aqueous cleavage of the Al-O bond of [Al(OH)3-OSi(OH)3]⁻ (a cluster model of a silicate of Al) by H2O2 (keeping its O-O bond), explicit solvation by 3 further H2O, 1 mol dm⁻³ etchant, mechanism in which the metal first coordinates the new ligand
functional: ωB97M-V/SMD//B3LYP-D4
remark: this method missed its lab check; the change with temperature is unreliable; the metal has fewer neighbors than in many solids, so may react far more easily than its film; the metal may hold too few waters; ωB97M-V's barriers on metals are below measured ones; forms with a further bridge, which can be much lower, were left out
largest free energy barrier at 80 °C measured from the reactants or any preceding minimum: 87.1 kJ mol⁻¹
per-bond log10 TST rate (rate in s⁻¹) for 1 M etchant at T = 80 °C: 0.0

single Sb atom on free-standing graphene with a 3-atom vacancy cluster (trivacancy)
functional: HSE06+rVV10 on r2SCAN+rVV10 geometries
remark: not checked against measurements; leaving the opening costs more
out-of-plane migration barrier through the layer from the landing site: 1.61 eV

hydrogen-terminated silicon (100)-(2×1) with one hydrogen atom at each end of every dimer, band of the Si-Si stretch of Si bonded to C, two Cl and Si (mixed with the symmetric Si-Cl stretch of Cl bonded to Si; motion of the slab's own bonds; one mode per cell) at the reacting site after the step Si-H* + Si(nPr)Cl3 → Si-Si(nPr)Cl2* + HCl, supercell cross-section 1.2 nm²
functional: r2SCAN+rVV10
remark: the product may have lower forms
d$_{avg}$ of the bonds involved in the stretching mode: 2.340 Å
Cartesian IFC between the bonded atoms in the bond direction: 9.1 eV/Å²
share of the assigned vibration in the band: 29 %

α-quartz SiO$_{2}$ (P3$_{2}$21, No. 154), Ag$_\text{Si}$, lowest-energy configuration for each charge state
functional: HSE06
remark: depends on the cell's size; not checked against measurements
rate of change with pressure of E$_{T}$ − E$_{V}$ for the (0/-1) level: 91 meV/GPa
pressure coefficient of E$_{C}$ − ε(0/-1): 14 meV/GPa